First-principles data

monoclinic HfO2 (P21/c), F on O's site next to Y on Hf's site, charge -1, spin 1/2, on the O site with 3 Hf at a mean 2.08 Å, about C1 symmetry, nucleus: Hf with 7 O at 2.05 to 2.24 Å, 3.37 Å from the atom with the most spin; HSE06 (remark: hardly checked against measurements for such a metal; the orbital term is left out, and may be large; the isotropic part lacks core polarization); ¹⁷⁷Hf A-tensor eigenvalue of smallest magnitude: 17.0 MHz; hafnium-177 hyperfine interaction tensor eigenvalue with the middle absolute value: 19.7 MHz; principal component of A(¹⁷⁷Hf) with the largest absolute value: 20.0 MHz